Simulation summary

the product complex of the gas-phase ligand exchange Ti(N(CH3)2)2Cl2 + Si2H6 → TiH(N(CH3)2)Cl2 + CH3N(CH3)SiH2SiH3, singlet
functional: PBE0-D3(BJ)//ωB97X-D3(BJ)
remark: not checked against measurements
H_rel (298 K, separated reactants as zero): 27.2 kJ/mol

BN (space group F-43m), (100) surface, 18.0 Å slab, with a stepped cut in a cell of 5.11 × 5.11 Å, for the B atom 1.48 Å below the outermost atom
functional: r2SCAN
remark: may depend on the slab's thickness
Bader charge: 2.23 e
d_min(B-N): 1.445 Å

α-cristobalite SiO2(101) surface with 4.9 single silanol groups per nm², band of the Si-O stretch of OH bonded to Si (mixed with the bend of OH bonded to Si; motion of the slab's own bonds; the higher in wavenumber of 2 such; one mode per cell) at the reacting site before the step O-SiMe3* + SiH(NMe2)3 → O-SiH(NMe2)2* + SiMe3(NMe2) (earlier: SiMe3(NMe2) binds at O-H and loses NMe2 as HNMe2), 1.6 nm² cell
functional: PBEsol
remark: such values missed their lab check in r2SCAN+rVV10
harmonic vibrational frequency: 928 cm-1

non-crystalline In–Ga–Zn oxide with [In]:[Ga]:[Zn] = 1:4:1, O atom (bonded to 2 In and 1 Ga; 2.91 Å from the defect) at interstitial H (charge -1; as H on metal; nearest metals Ga at 1.5 Å, Ga at 2.6 Å, Ga at 2.6 Å, In at 2.9 Å and Zn at 3.2 Å)
functional: r2SCAN
remark: such values missed their lab check; a learned potential made the glass; usually not the lowest form at this charge; includes a lasting rearrangement of the glass
¹⁷O quadrupole coupling constant (C_Q): 5.45 MHz
quadrupolar asymmetry: 0.47